monoclinic Sr6As2PTe (P21/c, #14)
functional: r²SCAN+rVV10
theoretical electronic band gap E_g with SOC included: 0.00 eV

cubic CsRb3Cl4 (Pm-3m, #221)
functional: r²SCAN+rVV10 shifted to the HSE06 gap
threshold energy for direct absorption of 10 per micrometer: 7.01 eV
589 nm absorption coefficient due to k-conserving transitions: 0.00 per μm
ideal solar conversion efficiency of a 0.5 micron thick PV cell without phonon-assisted absorption: 0.0 %